Simulation summary

At the rev-vdW-DF2 level, zirconium-site lead (PbZr) in ZrTi$_{3}$N$_{4}$ in Pm$\bar{3}$m (substituted fraction x = 1/4) (remark: doubtful: it includes the strain energy of another functional's geometry) shows a substitution energy of 8.86 eV.
According to PW91, scandium-site zirconium (ZrSc) (site 1 of 2) in YSc$_{2}$InN$_{4}$ in I$\bar{4}$m2 (substituted fraction x = 1/8) (remark: doubtful: it includes the strain energy of another functional's geometry) has a substitution energy of 0.40 eV.
At the PBE+D3(BJ) level, selenium-site phosphorus (PSe) (site 3 of 3) in WMoSSe$_{3}$ in P3m1 (doped at 1 in 12, biaxially strained by -2% in the (0001) plane) shows a substitution energy of 1.13 eV.
According to GGA-PBEsol, Sn substituting for Ga in Sc2InGaO6 in R3 (1 in 4) (remark: doubtful: it includes the strain energy of another functional's geometry) has a substitution energy of 2.13 eV.
At the GGA-PBE level, Ag substituting for Pb (site 2 of 2) in Pb4CdSnTe6 in P-3m1 (1 in 12) shows a substitution energy of 1.20 eV.
At the r²SCAN level, tin-site aluminum (AlSn) (site 1 of 3) in Sn$_{3}$Si$_{5}$ in R3m (substituted fraction x = 1/12) shows a substitution energy of 0.21 eV.
At the MACE-MPA-0+D3(BJ) (machine-learned potential) level, tungsten-site niobium (NbW) in WMo$_{3}$S$_{8}$ in P$\bar{6}$m2 (substituted fraction x = 1/4) shows a substitution energy of -0.25 eV.
At the SevenNet-0+D3(BJ) (machine-learned potential) level, silicon-site bismuth (BiSi) in SnSiO$_{4}$ in Cmmm (substituted fraction x = 1/4) shows a substitution energy of 5.57 eV.
At the LAK level, tin-site bismuth (BiSn) in Si$_{2}$GeSn in R3m (substituted fraction x = 1/7) (remark: doubtful: it includes the strain energy of another functional's geometry) shows a substitution energy of 1.39 eV.
According to GGA-PBEsol, tin-site bismuth (BiSn) in SnSiGe$_{2}$ in R3m (+3% biaxial strain in the (0001) plane (cubic {111}), 1 in 7 substituted) (remark: doubtful: it includes the strain energy of another functional's geometry) has a substitution energy of 0.67 eV.
At the GGA-PBEsol level, Ge substituting for Sb in Al4PAs2Sb in R3m (1 in 4) shows a substitution energy of 0.27 eV.
At the PBE+D3 level, aluminum-site mercury (HgAl) (site 1 of 2) in Li$_{9}$Al$_{4}$ in P$\bar{1}$ (substituted fraction x = 1/8) (remark: doubtful: it includes the strain energy of another functional's geometry) shows a substitution energy of -0.29 eV.
At the r²SCAN level, selenium-site bromine (BrSe) (site 2 of 3) in Nb$_{2}$W$_{2}$S$_{5}$Se$_{3}$ in P3m1 (substituted fraction x = 1/9) (remark: doubtful: it includes the strain energy of another functional's geometry) shows a substitution energy of -0.57 eV.
At the GGA-PBEsol level, tin-site aluminum (AlSn) in HfSnS$_{4}$ in Imma (substituted fraction x = 1/4) shows a substitution energy of -0.86 eV.
At the r²SCAN level, silicon-site zinc (ZnSi) in Y$_{2}$AlSi$_{2}$ in C2/m (substituted fraction x = 1/14) shows a substitution energy of 1.00 eV.
At the MACE-MPA-0 (machine-learned potential) level, aluminum-site cadmium (CdAl) (next to 8 Al and 4 Nb) in TiNbAl$_{6}$ in P4/mmm (substituted fraction x = 1/24) shows a substitution energy of 1.68 eV.